glassy InGaZnO4, Ga atom (bonded to 4 O; 3.79 Å from the defect) at an O vacancy (charge 0; the missing O was bonded to 1 In and 2 Zn; nearest metals Zn at 1.9 Å, In at 1.9 Å, Zn at 2.3 Å, Ga at 2.8 Å and Ga at 3.0 Å) | LAK on r2SCAN geometries (remark: such values missed their lab check; a learned potential made the glass) | ⁷¹Ga NMR quadrupolar coupling parameter C_Q 10.9 MHz
amorphous Ga2O3, Ga atom (bonded to 4 O; 3.19 Å from the defect) at an O vacancy (charge 0; the missing O was bonded to 3 Ga; nearest metals Ga at 1.4 Å, Ga at 1.5 Å, Ga at 2.3 Å, Ga at 3.2 Å and Ga at 3.6 Å) | HSE06 on r2SCAN geometries (remark: such values missed their lab check; a learned potential made the glass) | ⁷¹Ga NMR quadrupolar coupling parameter C_Q -10.5 MHz
amorphous InGaO_x (In/Ga = 1/5), Ga atom (bonded to 5 O and 1 H; to 6 O without the defect; 1.98 Å from the defect) at an O vacancy holding one H (charge -1; as H on metal; the missing O was bonded to 3 Ga; nearest metals Ga at 1.9 Å, Ga at 2.0 Å, Ga at 2.6 Å, Ga at 3.2 Å and Ga at 3.4 Å) | r²SCAN (remark: such values missed their lab check; a learned potential made the glass; metals trap two of the electrons, and in HSE06 such forms are almost never as stable as charge +1) | ⁷¹Ga NMR quadrupolar coupling parameter C_Q 26.5 MHz | EFG asymmetry parameter η 0.27
amorphous In-Ga-Zn-O (In:Ga:Zn = 2:1:2), Ga atom (bonded to 4 O; to 5 O without the defect; 3.04 Å from the defect) at interstitial H (charge -1; as a hydroxyl; nearest metals Zn at 2.5 Å, In at 2.7 Å, Ga at 2.7 Å, Ga at 2.9 Å and Ga at 3.0 Å) | HSE06 on r2SCAN geometries (remark: such values missed their lab check; a learned potential made the glass; it may ionize in a larger cell; metals trap two of the electrons, and in HSE06 such forms are almost never as stable as charge +1; includes a lasting rearrangement of the glass) | ⁷¹Ga NMR quadrupolar coupling parameter C_Q 32.2 MHz
amorphous InGaO_x (In/Ga = 1/1), Ga atom (bonded to 4 O; 3.44 Å from the defect) at interstitial H (charge -1; as a hydroxyl; nearest metals In at 2.6 Å, In at 2.7 Å, Ga at 2.8 Å, In at 2.8 Å and In at 3.0 Å) | HSE06 on r2SCAN geometries (remark: such values missed their lab check; a learned potential made the glass; the structure isn't a minimum in HSE06; metals trap two of the electrons, and in HSE06 such forms are almost never as stable as charge +1; includes a lasting rearrangement of the glass) | ⁷¹Ga NMR quadrupolar coupling parameter C_Q 20.8 MHz
amorphous In-Ga-Zn-O (In:Ga:Zn = 1:2:1), Ga atom (bonded to 4 O; 3.63 Å from the defect) at interstitial H (charge -1; as H on metal; nearest metals Zn at 1.5 Å, Ga at 2.1 Å, In at 3.3 Å, Zn at 3.4 Å and Ga at 3.5 Å) | LAK on r2SCAN geometries (remark: such values missed their lab check; a learned potential made the glass; usually not the lowest form at this charge; includes a lasting rearrangement of the glass) | ⁷¹Ga NMR quadrupolar coupling parameter C_Q 16.0 MHz
amorphous In-Ga-Zn-O (In:Ga:Zn = 1:1:4), Ga atom (bonded to 4 O; 3.69 Å from the defect) at an O vacancy holding one H (charge +1; as H on metal; the missing O was bonded to 1 In, 1 Ga and 2 Zn; nearest metals Ga at 1.9 Å, Zn at 2.0 Å, In at 2.5 Å, Zn at 2.6 Å and Zn at 3.3 Å) | r²SCAN (remark: such values missed their lab check; a learned potential made the glass) | ⁷¹Ga NMR quadrupolar coupling parameter C_Q 11.7 MHz | EFG asymmetry parameter η 0.45
amorphous InGaO_x (In/Ga = 3/1), Ga atom (neighbours O at 1.88, 1.92, 1.94 and 2.11 Å; H at 1.67 Å; nearest metal In at 3.00 Å; 1.67 Å from the defect) at an O vacancy holding one H (charge -1; as H on metal; the missing O was bonded to 3 In and 1 Ga; nearest metals In at 2.0 Å, Ga at 2.1 Å, In at 2.5 Å, In at 3.3 Å and In at 3.6 Å) | r²SCAN (remark: such values missed their lab check; a learned potential made the glass; it may ionize in a larger cell; metals trap two of the electrons, and in HSE06 such forms are almost never as stable as charge +1; includes a lasting rearrangement of the glass) | ⁷¹Ga NMR quadrupolar coupling parameter C_Q -15.9 MHz | EFG asymmetry parameter η 0.75
amorphous In-Ga-Zn-O (In:Ga:Zn = 2:1:1), Ga atom (bonded to 4 O; 3.74 Å from the defect) at an O vacancy (charge 0; the missing O was bonded to 1 Ga and 2 Zn; nearest metals Ga at 1.6 Å, Zn at 1.6 Å, Zn at 2.8 Å, Zn at 3.0 Å and Zn at 3.3 Å) | r²SCAN (remark: such values missed their lab check; a learned potential made the glass) | ⁷¹Ga NMR quadrupolar coupling parameter C_Q -7.4 MHz | EFG asymmetry parameter η 0.58
amorphous In-Ga-Zn-O (In:Ga:Zn = 3:1:1), Ga atom (bonded to 4 O; 2.58 Å from the defect) at interstitial H (charge -1; as H on metal; nearest metals In at 1.8 Å, In at 2.2 Å, Ga at 2.6 Å, In at 2.8 Å and In at 3.4 Å) | r²SCAN (remark: such values missed their lab check; a learned potential made the glass; usually not the lowest form at this charge; includes a lasting rearrangement of the glass) | ⁷¹Ga NMR quadrupolar coupling parameter C_Q 15.6 MHz | EFG asymmetry parameter η 0.35
amorphous Ga-Zn oxide (Ga:Zn = 1:2), Ga atom (bonded to 4 O; 3.93 Å from the defect) at an O vacancy (charge +2; the missing O was bonded to 1 Ga and 2 Zn; nearest metals Zn at 2.1 Å, Ga at 2.5 Å, Zn at 2.5 Å, Ga at 2.6 Å and Ga at 3.7 Å) | HSE06 on r2SCAN geometries (remark: such values missed their lab check; a learned potential made the glass) | ⁷¹Ga NMR quadrupolar coupling parameter C_Q -11.0 MHz
amorphous In-Ga-Zn-O (In:Ga:Zn = 1:3:6), Ga atom (bonded to 4 O at 1.84 to 1.89 Å), pristine structure from quench run 4 | HSE06 on r2SCAN geometries (remark: such values missed their lab check; a learned potential made the glass) | ⁷¹Ga NMR quadrupolar coupling parameter C_Q -8.2 MHz
amorphous In-Ga-Zn-O (In:Ga:Zn = 4:2:3), Ga atom (bonded to 4 O at 1.84 to 1.89 Å), pristine structure from quench run 1 | r2SCAN with semicore states (remark: such values missed their lab check; a learned potential made the glass) | ⁷¹Ga NMR quadrupolar coupling parameter C_Q -19.8 MHz
amorphous In-Ga-Zn-O (In:Ga:Zn = 2:3:1), Ga atom (neighbours O at 1.81, 1.81, 1.83 and 1.94 Å; nearest metal Zn at 2.79 Å; 2.73 Å from the defect) at an O vacancy (charge +2; the missing O was bonded to 2 Ga and 1 Zn; nearest metals Zn at 1.6 Å, Ga at 2.4 Å, Ga at 2.7 Å, Zn at 3.5 Å and Ga at 3.5 Å) | HSE06 on r2SCAN geometries (remark: such values missed their lab check; a learned potential made the glass) | ⁷¹Ga NMR quadrupolar coupling parameter C_Q 25.7 MHz | EFG asymmetry parameter η 0.56
amorphous In-Ga-Zn-O (In:Ga:Zn = 1:4:1), Ga atom (bonded to 4 O; to 5 O without the defect; 3.50 Å from the defect) at interstitial H (charge -1; as H on metal; nearest metals Zn at 1.6 Å, Ga at 1.8 Å, Ga at 2.7 Å, Ga at 3.4 Å and Ga at 3.4 Å) | LAK on r2SCAN geometries (remark: such values missed their lab check; a learned potential made the glass; usually not the lowest form at this charge) | ⁷¹Ga NMR quadrupolar coupling parameter C_Q -15.1 MHz
amorphous In-Ga-Zn-O (In:Ga:Zn = 2:1:3), Ga atom (bonded to 5 O; 3.49 Å from the defect) at interstitial H (charge -1; as H on metal; nearest metals Zn at 1.6 Å, Zn at 1.7 Å, In at 2.9 Å, In at 3.1 Å and Zn at 3.3 Å) | r²SCAN (remark: such values missed their lab check; a learned potential made the glass; usually not the lowest form at this charge) | ⁷¹Ga NMR quadrupolar coupling parameter C_Q 14.5 MHz | EFG asymmetry parameter η 0.47
amorphous GaZnO_x (Ga/Zn = 1/1), Ga atom (bonded to 4 O; 3.88 Å from the defect) at interstitial H (charge -1; as H on metal; nearest metals Zn at 1.7 Å, Zn at 1.9 Å, Zn at 2.3 Å, Zn at 2.8 Å and Zn at 3.0 Å) | LAK on r2SCAN geometries (remark: such values missed their lab check; a learned potential made the glass; usually not the lowest form at this charge; includes a lasting rearrangement of the glass) | ⁷¹Ga NMR quadrupolar coupling parameter C_Q -19.0 MHz
amorphous In-Ga oxide (In:Ga = 2:1), Ga atom (bonded to 4 O; to 5 O without the defect; 3.54 Å from the defect) at an O vacancy (charge +2; the missing O was bonded to 2 In and 1 Ga; nearest metals Ga at 1.8 Å, In at 2.5 Å, In at 2.6 Å, In at 2.9 Å and In at 3.4 Å) | HSE06 on r2SCAN geometries (remark: such values missed their lab check; a learned potential made the glass; includes a lasting rearrangement of the glass) | ⁷¹Ga NMR quadrupolar coupling parameter C_Q 19.1 MHz
amorphous In-Ga-Zn-O (In:Ga:Zn = 2:2:1), Ga atom (bonded to 4 O; 2.32 Å from the defect) at interstitial H (charge -1; as a hydroxyl; nearest metals Ga at 2.3 Å, In at 2.4 Å, In at 2.4 Å, Zn at 2.5 Å and Ga at 2.5 Å) | HSE06 on r2SCAN geometries (remark: such values missed their lab check; a learned potential made the glass; it may ionize in a larger cell; metals trap two of the electrons, and in HSE06 such forms are almost never as stable as charge +1) | ⁷¹Ga NMR quadrupolar coupling parameter C_Q 17.6 MHz
amorphous InGaO_x (In/Ga = 1/2), Ga atom (bonded to 4 O; 4.00 Å from the defect) at an O vacancy holding two H (charge 0; as two H on metals; the missing O was bonded to 4 Ga; nearest metals Ga at 1.6 Å, Ga at 2.1 Å, Ga at 2.3 Å, Ga at 2.3 Å and Ga at 3.2 Å) | HSE06 on r2SCAN geometries (remark: such values missed their lab check; a learned potential made the glass; the sign means little, as η is near 1) | ⁷¹Ga NMR quadrupolar coupling parameter C_Q -14.9 MHz
amorphous In-Ga-Zn oxide (In:Ga:Zn = 1:3:2), Ga atom (bonded to 4 O at 1.79 to 1.86 Å) (the higher in coupling of 2 such), defect-free, quenched sample 1 | HSE06 on r2SCAN geometries (remark: such values missed their lab check; a learned potential made the glass) | ⁷¹Ga NMR quadrupolar coupling parameter C_Q 17.2 MHz
amorphous In-Ga-Zn-O (In:Ga:Zn = 3:1:2), Ga atom (bonded to 4 O; 2.71 Å from the defect) at interstitial H (charge -1; as a hydroxyl; nearest metals In at 2.6 Å, In at 2.6 Å, Ga at 2.7 Å, Zn at 2.8 Å and In at 3.1 Å) | LAK on r2SCAN geometries (remark: such values missed their lab check; a learned potential made the glass; it may ionize in a larger cell; metals trap two of the electrons, and in HSE06 such forms are almost never as stable as charge +1) | ⁷¹Ga NMR quadrupolar coupling parameter C_Q -7.8 MHz
amorphous GaZnO_x (Ga/Zn = 5/1), Ga atom (bonded to 4 O; 3.56 Å from the defect) at an O vacancy (charge 0; the missing O was bonded to 3 Ga; nearest metals Ga at 1.5 Å, Ga at 1.9 Å, Ga at 2.5 Å, Ga at 3.1 Å and Ga at 3.5 Å) | HSE06 on r2SCAN geometries (remark: such values missed their lab check; a learned potential made the glass) | ⁷¹Ga NMR quadrupolar coupling parameter C_Q -17.6 MHz
amorphous In-Ga-Zn-O (In:Ga:Zn = 3:2:1), Ga atom (bonded to 4 O at 1.84 to 1.90 Å) (the higher in coupling of 2 such), pristine structure from quench run 2 | r2SCAN with semicore states (remark: such values missed their lab check; a learned potential made the glass) | ⁷¹Ga NMR quadrupolar coupling parameter C_Q 25.5 MHz
amorphous In-Ga-Zn-O (In:Ga:Zn = 4:1:1), Ga atom (bonded to 5 O; 2.65 Å from the defect) at interstitial H (charge +1; as a hydroxyl; nearest metals Zn at 2.3 Å, In at 2.6 Å, Ga at 2.7 Å, In at 2.7 Å and In at 2.9 Å) | HSE06 on r2SCAN geometries (remark: such values missed their lab check; a learned potential made the glass; includes a lasting rearrangement of the glass) | ⁷¹Ga NMR quadrupolar coupling parameter C_Q -10.3 MHz
amorphous GaZnO_x (Ga/Zn = 2/1), Ga atom (bonded to 4 O; 3.38 Å from the defect) at an O vacancy holding two H (charge 0; as two H on metals; the missing O was bonded to 3 Ga; nearest metals Ga at 1.6 Å, Ga at 2.2 Å, Ga at 3.1 Å, Zn at 3.2 Å and Ga at 3.3 Å) | r²SCAN (remark: such values missed their lab check; a learned potential made the glass) | ⁷¹Ga NMR quadrupolar coupling parameter C_Q -13.3 MHz | EFG asymmetry parameter η 0.82